Task: estimate the HSE06 result for Si-site In near the a-SiO2/a-InGaZnO4 interface (interface 1, depth 2.1 Å into a-SiO2, 4 oxygen neighbors) (remark: one site in one model; a metastable level; includes a wider rearrangement of the stack; this method missed its lab check; includes rebonding).
Answer: vertical trap level ET − EV(a-InGaZnO4) for charge 0 → -1 3.32 eV, lattice relaxation energy following the vertical 0 → -1 transition 2.01 eV, vertical trap level ET − EV(a-InGaZnO4) for charge -1 → 0 0.09 eV, lattice relaxation energy following the vertical -1 → 0 transition 1.21 eV and 1D configuration coordinate offset ΔQ, charge states 0/-1 19.5 amu^½ Å